r²SCAN+rVV10 run on α-cristobalite SiO2(101) at a surface fluorine density of 4.9 nm⁻², ligand transfer F* + AlCl2(CH3) → Cl* + AlFCl(CH3), which hands Cl to a top Si atom (originally bonded to 3 O and 1 F), lateral cell area of 1.63 nm² finished: transition-state Bader charge of the reacting Si atom = 3.31 e, transition-state Bader charge of the reacting F atom = -0.92 e, transition-state Bader charge of the reacting Al atom = 2.45 e, transition-state Bader charge of the reacting Cl atom = -0.78 e
r²SCAN+rVV10 run on bare β-Si3N4(0001), reaction Hf(NEtMe)4 → Hf(NEtMe)3* + NEtMe* (dissociative adsorption), 1.50 nm² cell finished: transition-state Bader charge of the reacting Si atom = 3.17 e, transition-state Bader charge of the reacting Hf atom = 2.40 e